formula, space group, case, theory, remark, result
"OH-terminated SiO2(101) (α-cristobalite, single silanols, 4.9 OH nm⁻²)", -, "etch step (*O)ZrF3 + HF(g) → *OH + ZrF4(g) (HF breaking the last Zr-O back bond; once the site has reacted with 2 HF; Zr in place of the reacting Si atom; the site also has a dative bond to *OH), simulation box with 1.63 nm² in-plane area", r2SCAN+rVV10, -, "shift in the out-of-plane dipole per cell relative to the pre-step surface (positive toward vacuum, after reaction and loss of any volatile product) 0.75 e Å"
Ge, Fd-3m, "palladium interstitial at the 90° Shockley partial, Burgers vector 1/6⟨112⟩, line along ⟨110⟩, glide plane (111), core structure: glide set, with the double-period reconstruction, one defect per 16.1 Å of line", r²SCAN, this method missed its lab check in Si, "dislocation binding energy of the defect with charge 0, positive if attractive 0.87 eV"
B1 PbS, -, Co_Pb, DD-RSH-CAM, this method missed its lab check, only stable charge state q 0.00 e
distorted cubic TaN(100) without adsorbates, -, "Sn atom (bonded to 4 N, and to N of the surface) of intact adsorbed Sn(NMe2)4, adsorbed at a surface density of 0.65 × 10¹⁴ per cm²", PBEsol ΔSCF on r2SCAN+rVV10 geometries, "not checked against measurements; the thin slab distorts; the surface is metastable, as it has a lower form; the slab is probably too thin, so it may be 0.4 eV off; at best metastable, as a reacted form is lower", "core-level Sn 3d5/2 binding-energy shift (relative to Sn bonded to 4 N in gaseous Sn(NMe2)4, after adding the adsorbate-free surface's work function) -1.40 eV"
beta-N4Si3, P63/m, "Ti_Si-V_N associate, nitrogen site having 3 silicon neighbours, mean distance 1.73 Å, excess of spin-up over spin-down worth 0 μB at charge +3 and 1 μB at charge +2, charge +2 relaxed to a metastable form", HSE06, it has rearranged away from the named sites; one charge is never the lowest (negative U), (+3/+2) charge transition level above the VBM 1.32 eV; (+3/+2) charge transition level below the CBM 4.45 eV
AlClF adsorbed on the Al-terminated Ni2Al3(10-11) surface, -, -, rev-vdW-DF2, -, d_min(Al_ads-Al_surf) 2.60 angstrom; shortest adsorbate-to-substrate F–Al bond distance 1.86 angstrom; Al-Cl bond length of the adsorbed species 2.12 angstrom; Al-F bond length of the adsorbed species 1.87 angstrom
"aqueous conversion of [BaF(H2O)7]⁺ (distorted dodecahedral, singlet) to [BaF(H2O)6]⁺ (pentagonal bipyramidal, singlet)", -, water in the balanced reaction taken as liquid, LC-ωPBE-D3(BJ)/SMD//B3LYP-D4 with no outer waters, not checked against measurements, standard ΔG at 25 °C -11.1 kJ/mol
hydrogen-covered AlN(0001), -, "reaction N2H4(g) + H* → N2H3* + H2(g) (exchange with a surface group; the molecule's H atom bonds to the surface group's H atom, and the rest of the molecule stays on the surface) at a surface Al atom, top layer 75% H-covered, surface cell of 1.00 nm²", r2SCAN+rVV10, charges from the smooth valence density, q_Bader(reacting Al) at the TS 2.39 e; q_Bader(reacting N) at the TS -1.08 e